Calculations on ordered MgCl1.5Br0.5 [No. 187] with DFT-PBEsol yield a frequency of the lowest Γ-point optical mode (negative values denote imaginary frequencies) of 45.01 1/cm and a ⟨ε∞⟩ of 2.875.

Calculations on Ge1 O4 Ti1 [No. 65] (on the lattice of SnGeO4) with DFT-PBE yield a frequency of the lowest Γ-point optical mode (negative values denote imaginary frequencies) of -168.5 1/cm.

With DFT-PBEsol, we obtain for double perovskite LiSr2ReO6 [No. 225] (+3% uniaxial strain along [111]) a calculated energy gap of 1.76 eV.

Calculations on Cd2SSe [I212121] (+1% biaxial strain in the (001) plane) with Stillinger-Weber (force field) yield a strain-induced change in total energy of 1.662 meV atom⁻¹ and a ⟨σ∥⟩ (tension positive) of 1.012 GPa.

With DFT (LDA), we obtain for Co1 Ge1 Ni1 Si1 [No. 31] (+2.4% uniaxial strain along [010]) a unit-cell edge length a of 3.125 Å, a lattice parameter b of 5.334 Å, a c-axis lattice parameter of 5.753 Å, a density of 7.562 g/cm3, a mean NN distance of 2.270 Å and a smallest first-neighbour distance of germanium of 2.312 Å.

Calculations on a sheet of Nb1 O2 with PET-OMAD-S (machine-learned potential) (remark: without LO-TO splitting) yield a highest optical phonon frequency at Γ of 658 1/cm.

With DFT-PBE, we obtain for Hf1 Se4 Sn1 [No. 31] (at 20 GPa) a unit-cell edge length a of 3.561 Å, a lattice parameter b of 12.53 Å, a c-axis lattice parameter of 5.618 Å, a density of 8.121 g/cm3, a mean NN distance of 2.529 Å and a Se-site bond length averaged over the 3 nearest neighbours of 2.575 Å.

With MACE-MPA-0 (machine-learned potential), we obtain for ordered GaTe0.5S0.5 [No. 123] an enthalpy of formation of -0.03 eV per atom.